Formula & Case & Method & Remark & Result \\
\hline
TiN(100) (clean surface) & reaction NiCp2 → C10H9Ni* + H* (by C-H scission, with the H going to the surface's N; NiCp2 = bis(cyclopentadienyl)nickel), supercell area of 1.16 nm² & rev-vdW-DF2//r2SCAN+rVV10 & r2SCAN+rVV10 missed its lab check on barriers; a higher saddle may lie on the way; a lower path may exist; the adsorbed molecule has a nearly broken bond & activation barrier (from the adsorbed state) 1.50 eV \\
aminated m-HfO$_2$(001) with 3.8 bridging NH$_2$/nm² and 3.8 bridging OH/nm² & reaction Ru(EtCp)2 → Ru(EtCp)* + EtCp* (Ru(EtCp)2 = bis(ethylcyclopentadienyl)ruthenium), supercell area of 1.06 nm² & r2SCAN+rVV10 & this method missed its lab check on barriers; a lower path may exist; crowded by its periodic images; the slab has a lower form & activation barrier (from the adsorbed state) 3.23 eV; transition-state energy (relative to the separated reactants) 2.24 eV \\
amorphous Si$_3$N$_4$, surface groups: 4.3 NH$_2$/nm² + 4.3 NH/nm² & reaction N-H* + NiCp2 → N-Ni(C5H5)* + CpH (NiCp2 = bis(cyclopentadienyl)nickel), supercell area of 1.16 nm² & ωB97M-V//r2SCAN+rVV10 & r2SCAN+rVV10 missed its lab check on barriers; a lower path may exist; a spin crossing wasn't calculated; its edge-sharing tetrahedra may be unusually reactive; one patch of a glass that a learned potential made; the slab has a lower form & activation barrier (from the adsorbed state) 1.98 eV; transition-state energy (relative to the separated reactants) 1.19 eV \\
bare Ru(0001) & reaction C2F3O2* + H2 → CF3COOH + H* at a full inhibitor layer of CF3COOH (bound by CF3COOH → C2O2F3* + ½ H2; 6.3 per nm²), 1.57 nm² cell & RPBE//r2SCAN+rVV10 & r2SCAN+rVV10 missed its lab check on layers' densities and losses & activation barrier (from the adsorbed state) 0.90 eV; transition-state energy (relative to the separated reactants) 0.90 eV; reaction energy (from the separated reactants to the adsorbed products) 0.18 eV; reaction energy (from the separated reactants to the separated products) -2.33 eV; desorption energy of the gaseous product -2.51 eV \\
Cu2O(100) with 5.6 bridging OH per nm² (a model of copper's native oxide), carrying the product of O-H* + Ru(EtCp)(dmpd) → O-Ru(EtCp)* + Hdmpd & reaction Ru(EtCp)* + H2 → RuH(EtCp)* + H* (with that H on an atom that held the fragment), supercell area of 1.43 nm² & optB88-vdW//r2SCAN+rVV10 & not checked against measurements; the precursor's own reaction is doubtful & activation barrier (from the adsorbed state) 1.04 eV; transition-state energy (relative to the separated reactants) 0.93 eV; reaction energy (from the separated reactants to the adsorbed products, with the surface annealed) -0.04 eV \\
OH-terminated amorphous SiO$_2$ (4.1 OH nm⁻²) & reaction C2H6ClSi* + H2 → C2H7ClSi + H* at a full inhibitor layer of dichlorodimethylsilane (bound by SiMe2Cl2 + H* → SiC2H6Cl* + HCl; 2.8 per nm²), supercell area of 1.45 nm² & optB88-vdW//r2SCAN+rVV10 & r2SCAN+rVV10 missed its lab check on layers' densities and losses; one patch of a glass that a learned potential made; the slab has a lower form & activation barrier (from the adsorbed state) 2.59 eV; transition-state energy (relative to the separated reactants) 2.49 eV; reaction energy (from the separated reactants to the adsorbed products) 0.97 eV; reaction energy (from the separated reactants to the separated products) 1.50 eV; desorption energy of the gaseous product 0.53 eV \\
pristine Cu(111) & reaction Ir(MeCp)(chd) → Ir(chd)* + MeCp* (Ir(MeCp)(chd) = (1,3-cyclohexadiene)(methylcyclopentadienyl)iridium), supercell area of 0.88 nm² & optB88-vdW//r2SCAN+rVV10 & r2SCAN+rVV10 missed its lab check on barriers & activation barrier (from the adsorbed state) 0.86 eV; transition-state energy (relative to the separated reactants) 0.05 eV \\
Cl-passivated Si(100)-2×1 with each dimer atom bonded to one Cl & reaction RuCp2 → Ru(C5H5)* + C5H5* (opening one of the surface's Si-Si bonds; RuCp2 = bis(cyclopentadienyl)ruthenium), supercell area of 1.18 nm² & rev-vdW-DF2//r2SCAN+rVV10 & r2SCAN+rVV10 missed its lab check on barriers & activation barrier (from the adsorbed state) 3.55 eV; transition-state energy (relative to the separated reactants) 3.06 eV \\
amorphous WO3 with 4.1 OH per nm² (a model of tungsten's native oxide), carrying the product of O-H* + Mo(cht)(CO)3 → O-Mo(CO)3(cht·H)* & reaction Mo(CO)3(cht·H)* + H2 → MoH(CO)3(cht·H)* + H* (with that H on an atom that held the fragment), supercell area of 1.46 nm² & HSE06-D3(BJ)//r2SCAN+rVV10 & not checked against measurements; a lower path may exist; an unconfirmed saddle; one patch of a glass that a learned potential made; the precursor's own reaction is doubtful & activation barrier (from the adsorbed state) 1.08 eV; transition-state energy (relative to the separated reactants) 0.96 eV \\
H-passivated Ge(100)-2×1 with each dimer atom bonded to one H & reaction Ge-H* + SiCl4 → Ge-Cl* + SiHCl3, supercell area of 1.28 nm² & ωB97M-V//r2SCAN+rVV10 & r2SCAN+rVV10 missed its lab check on barriers & activation barrier (from the adsorbed state) 1.68 eV; transition-state energy (relative to the separated reactants) 1.24 eV \\
Si0.5Ge0.5(100)-(2×1), with one H on each dimer atom & reaction Si-H* + Hf(NMe2)4 → Si-NMe2* + HfH(NMe2)3 (Hf(NMe2)4 = tetrakis(dimethylamido)hafnium), 1.22 nm² cell & HSE06-D3(BJ)//r2SCAN+rVV10 & r2SCAN+rVV10 missed its lab check on barriers; an approximate top, which may be no true saddle; one random arrangement of the alloy & activation barrier (from the adsorbed state) 0.74 eV; transition-state energy (relative to the separated reactants) -0.09 eV \\
bare W(110) & reaction C4H9S* + NH3 → BuSH + NH2* at a full inhibitor layer of butanethiol (bound by BuSH → C4H9S* + ½ H2; 6.1 per nm²), 1.48 nm² cell & rev-vdW-DF2//r2SCAN+rVV10 & r2SCAN+rVV10 missed its lab check on layers' densities and losses; includes a rearrangement of the surface & activation barrier (from the adsorbed state) 1.34 eV \\